crystal; symmetry; method; result
Li1 Rb1 Se3 U1; #63; r2SCAN+rVV10; mean energy of the filled selenium 4p states measured from the valence band edge -2.25 eV
Bi4 Sn3; #215; r2SCAN+rVV10; mean energy of the filled bismuth 6p states measured from the valence band edge -2.31 eV
SrLaAuTeSe2; Cmcm; r2SCAN+rVV10; "mean energy of the filled tellurium 5s states measured from the valence band edge -11.05 eV; Te 5p electron count per atom (filled states) 4.8; mean energy of the filled tellurium 5p states measured from the valence band edge -2.45 eV; Se 4p electron count per atom (filled states) 4.8; mean energy of the filled selenium 4p states measured from the valence band edge -2.50 eV"
Ag1 Cu2 P1 S4; #31; DFT (r2SCAN); mean energy of the filled sulfur 3p states measured from the valence band edge -4.30 eV
As2TeSe2; R-3m; r2SCAN+rVV10; "mean energy of the filled tellurium 5p states measured from the valence band edge -2.74 eV; Se 4p electron count per atom (filled states) 4.2; mean energy of the filled selenium 4p states measured from the valence band edge -3.04 eV"
Ba1 Cu1 Pr1 Te3; #63; r2SCAN+rVV10; "mean energy of the filled tellurium 5s states measured from the valence band edge -10.75 eV; Te 5p electron count per atom (filled states) 4.9; mean energy of the filled tellurium 5p states measured from the valence band edge -2.37 eV"
Ba1 Br6 Rb1 U1; #163; r2SCAN+U; "mean energy of the filled uranium 5f states measured from the valence band edge -0.07 eV; Br 4p electron count per atom (filled states) 5.6; mean energy of the filled bromine 4p states measured from the valence band edge -3.25 eV"
Ac1 Rb1 Se4 Ti1; #11; r2SCAN+rVV10; "mean energy of the filled titanium 3d states measured from the valence band edge -1.74 eV; Se 4p electron count per atom (filled states) 4.6; mean energy of the filled selenium 4p states measured from the valence band edge -1.62 eV"
Cs1 Cu1 Se2 Te1 Zr1; #63; r2SCAN+rVV10; "mean energy of the filled tellurium 5s states measured from the valence band edge -11.89 eV; Te 5p electron count per atom (filled states) 4.7; mean energy of the filled tellurium 5p states measured from the valence band edge -3.31 eV; Se 4p electron count per atom (filled states) 4.8; mean energy of the filled selenium 4p states measured from the valence band edge -3.57 eV"
Al1 Te2 Y1; #6; r2SCAN+rVV10; mean energy of the filled tellurium 5p states measured from the valence band edge -3.86 eV
Ca1 Cl6 Pb1 Rb2; #14; r2SCAN+rVV10; mean energy of the filled chlorine 3p states measured from the valence band edge -1.49 eV
Ag5 Ba2 Ce1 S6; #12; DFT (r2SCAN); "mean energy of the filled cerium 4f states measured from the valence band edge -0.28 eV; S 3p electron count per atom (filled states) 5.0; mean energy of the filled sulfur 3p states measured from the valence band edge -3.45 eV"
Cs3TlV2Cl9; C2/m; r2SCAN+U+rVV10; "mean energy of the filled vanadium 3d states measured from the valence band edge -1.82 eV; Cl 3p electron count per atom (filled states) 5.6; mean energy of the filled chlorine 3p states measured from the valence band edge -3.11 eV"
Ba2MgSnSe5; Cmc21; r2SCAN+rVV10; mean energy of the filled selenium 4p states measured from the valence band edge -1.75 eV
Al1 Co4 Cu1 Se8; #216; DFT (r2SCAN); mean energy of the filled selenium 4p states measured from the valence band edge -3.65 eV
Al2 As6 Ba5; #55; r2SCAN+rVV10; mean energy of the filled arsenic 4p states measured from the valence band edge -1.90 eV
Cl6 Ge1 K2 Sr1; #146; r2SCAN+rVV10; mean energy of the filled chlorine 3p states measured from the valence band edge -2.08 eV
As2 Ca1 Ga2; #10; DFT (r2SCAN); mean energy of the filled arsenic 4p states measured from the valence band edge -3.05 eV
La5C2Br9; Pnma; r2SCAN+rVV10; mean energy of the filled bromine 4p states measured from the valence band edge -3.90 eV
Cl6 Cu1 U1; #12; r2SCAN+U+rVV10; mean energy of the filled chlorine 3p states measured from the valence band edge -3.08 eV
Cs1 Rb1 Se1 Si1 Te2; #12; r2SCAN+rVV10; "mean energy of the filled tellurium 5s states measured from the valence band edge -9.83 eV; Te 5p electron count per atom (filled states) 4.8; mean energy of the filled tellurium 5p states measured from the valence band edge -1.04 eV; Se 4p electron count per atom (filled states) 4.6; mean energy of the filled selenium 4p states measured from the valence band edge -2.73 eV"
TlMnH2Cl8; C2/m; r2SCAN+U+rVV10; "mean energy of the filled hydrogen 1s states measured from the valence band edge -5.54 eV; Cl 3p electron count per atom (filled states) 5.4; mean energy of the filled chlorine 3p states measured from the valence band edge -1.96 eV"
Ac1 Cs1 Hg1 Te3; #63; r2SCAN+rVV10; "mean energy of the filled actinium 5f states measured from the valence band edge -2.22 eV; Te 5s electron count per atom (filled states) 1.8; mean energy of the filled tellurium 5s states measured from the valence band edge -10.15 eV; Te 5p electron count per atom (filled states) 4.7; mean energy of the filled tellurium 5p states measured from the valence band edge -1.37 eV"
In4SeS3; Pmn21; r2SCAN+rVV10; mean energy of the filled sulfur 3p states measured from the valence band edge -2.71 eV
Ac1 Te6 Tl3 U2; #12; r2SCAN+rVV10; mean energy of the filled tellurium 5p states measured from the valence band edge -2.70 eV
Cs1 Cu1 La2 Se3 Te1; #63; r2SCAN+rVV10; mean energy of the filled selenium 4p states measured from the valence band edge -2.33 eV
RbNp2Cl11; Ibam; r2SCAN+U; mean energy of the filled chlorine 3p states measured from the valence band edge -1.54 eV
ThMo6S8; R-3; DFT (r2SCAN); mean energy of the filled sulfur 3p states measured from the valence band edge -4.11 eV
Ag1 Cl5 K1 Y1; #15; r2SCAN+rVV10; mean energy of the filled chlorine 3p states measured from the valence band edge -2.29 eV
Br4 Ga1 Hg1 Na1; #12; r2SCAN+rVV10; mean energy of the filled bromine 4p states measured from the valence band edge -2.24 eV
La3NiInS7; P63; DFT (r2SCAN); "mean energy of the filled indium 5s states measured from the valence band edge -6.42 eV; In 5p electron count per atom (filled states) 1.6; S 3p electron count per atom (filled states) 4.7; mean energy of the filled sulfur 3p states measured from the valence band edge -2.04 eV"
CmHBr2; P63/mmc; r2SCAN+rVV10; mean energy of the filled bromine 4p states measured from the valence band edge -2.25 eV